Simulation summary

Formula & Symmetry & Case & Theory & Remark & Result \\
\hline
rhombohedral Hf$_8$Ti$_8$Al$_{31}$Ga & R3m & - & r²SCAN & - & DOS near E$_F$ (about ±0.4 eV) 0.370 states/eV per atom \\
Ta2RuPt & C2/m & (001) surface, 4.8 Å film & AM05 & doubtful & DOS near E$_F$ (about ±0.2 eV) 1.016 states/eV per atom \\
orthorhombic Zr$_5$Al$_2$Sn & Fmmm & $\mathrm{Ti_{Zr}}$ (14-fold site), 1-in-20 replacement & HSE06 & doubtful: this method may have relaxed the cell to another structure than the given one & DOS near E$_F$ (about ±0.4 eV) 0.760 states/eV per atom \\
hexagonal Co$_2$Sn$_3$ & P6$_3$/mmc & - & r²SCAN & - & mass density 8.587 g/cm^3; average nearest-neighbor distance ⟨d$_{NN}$⟩ 2.551 Å; length of lattice vector a 4.090 Å; c lattice constant 12.65 Å; average nearest-neighbor distance around Co (CN = 8) 2.627 Å \\
Ti2Pd2In & P4/mbm & (100) surface, 7.4 Å film & LDA & - & work function φ 3.93 eV \\
hexagonal V$_2$Cl$_3$Br$_3$ & P$\bar{6}$2m & - & LDA & - & DOS near E$_F$ (about ±0.4 eV) 0.669 states/eV per atom; spin polarisation near the Fermi level 74.13 %; maximum local spin moment 1.752 μB \\
ScHf4Zn5 & P4/mmm & - & HISS & - & DOS near E$_F$ (about ±0.2 eV) 0.350 states/eV per atom \\
monoclinic Ti$_3$V$_2$C$_5$ (010) surface & C2/m & film thickness 6.3 Å & r²SCAN & - & average nearest-neighbor distance ⟨d$_{NN}$⟩ 2.059 Å; film thickness measured between the outermost atomic centers 4.320 Å; minimum nearest-neighbour distance 1.948 Å \\